Simulation summary

monoclinic ordered Ge₀.₂Si₀.₈ (Cm) was studied in r2SCAN meta-GGA, where its lattice parameter a equals 12.85 Å, its lattice parameter b equals 3.876 Å and its cell parameter along the c axis equals 9.491 Å.
monoclinic Zr₂O₂STe (P2₁) was studied in DFT-LDA, where its lattice parameter a equals 5.810 Å, its lattice parameter b equals 5.790 Å, its cell parameter along the c axis equals 5.845 Å, its D_calc equals 6.322 g/cm³, its average distance from each atom to its closest neighbor equals 2.283 Å and its conventional unit cell angle β equals 91.95 deg.